The point defect Li(Zn) (site 1 of 4) in Zn6SeTe5 [Pmm2] (1 in 12) was studied in r²SCAN, where its energy of substitution equals -0.1 eV.